Computed values

Compound, Symmetry, Theory, Bulk resistivity times mean free path along the axis where the product is largest [×10⁻¹⁶ Ω m²]
LaAu5Ga3, Cmcm, r²SCAN, 28.1
Mg12In3Sn, P4/mmm, r²SCAN, 12.4
Ca5Pd6Ag, Immm, r²SCAN, 17.7
VRhPd, I4mm, r²SCAN, 20.6
Sc5Au4Ga, P4/mmm, r²SCAN, 19.1
HfTi3Bi, C2/m, r²SCAN, 68.3
Ca2RhSnGe, C2/m, r²SCAN, 35.3
Ca2Bi3, Immm, r2SCAN+rVV10, 116